| Crystal | Space group | Case | Theory | Ionisation energy [eV] |
|---|---|---|---|---|
| S2 Sc2 Te1 | #71 | (010) face, d$_{slab}$ = 5.1 Å | DFT-LDA | 5.86 |